Formula; Symmetry; Method; G [GPa]; Young's modulus [GPa]; Poisson's ratio ν; Crystal density [g/cm³]; Inverse volume compressibility [GPa]; A^U
monoclinic Ca2Au2Ga3; C2/m; r²SCAN; 30.7; 80.3; 0.31; 7.89; 69.5; 0.32
HfZr2Al; P4/mmm; r²SCAN; 52.2; 134; 0.28; 7.57; 104; 1.7